DFT results

With r²SCAN, we obtain for Cl substituting for Si at the coincidence interface of Si-terminated NiSi2(111) with Ti-terminated TiN(111) (most stable site, solute coverage 1 atom per 0.88 nm², 7:12 coincidence cell, 10.9° rotation, TiN strained -2.8% and -2.8%) (remark: an idealized interface, with no sites tried inside the TiN) a V_Vor(Cl solute) of 14.9 Å^3.
With r²SCAN, we obtain for Cl substituting for Ru at the coincidence interface of RuAl(110) with Ti-terminated TiN(111) (most stable site, one solute atom per 1.64 nm², matched at 13:21 surface cells, rotated by 11.3°, TiN strained by 1.7% and -1.2%) (remark: an idealized interface, with no sites tried inside the TiN) a V_Vor(Cl solute) of 15.7 Å^3.